aniline adsorbed on dried amorphous SiO2, with strained, exposed Si and 1.4 free OH per nm², molecularly adsorbed at 0.69 per nm² | r2SCAN+rVV10 (remark: one small patch, and a learned potential made the glass; the surface is metastable, as it has a lower form) | surface preparation energy (distortion to the adsorption geometry) 0.97 eV | adsorbate strain energy (distortion/interaction analysis) 0.15 eV | adsorbate-surface interaction energy E_int at the adsorbed geometry -2.90 eV | nonlocal correlation contribution to the adsorption energy (dispersion) -0.43 eV